Computed values

1. Ti2Pd2InGa in P-6m2: OFR2 (remark: doubtful: it includes the strain energy of another functional's geometry) formation energy -0.53 eV/atom
2. Sn2Ge2RuP4 in #1: HSE06 formation energy -0.23 eV/atom
3. LiSb3O4Br2 in #38: PBEsol+D3 formation energy -1.47 eV/atom
4. CuPdAg4 in #47: r²SCAN formation energy 0.01 eV/atom
5. AgRhSe2 in #166: HSE06 formation energy -0.41 eV/atom
6. YSc2Au3 in #123: PET-OMat-S (machine-learned potential) formation energy -0.83 eV/atom
7. ZnV2Ga4 in #139: PET-OMAD-S (machine-learned potential) formation energy -0.07 eV/atom
8. Zr2AgIn in #47: GAM formation energy -0.06 eV/atom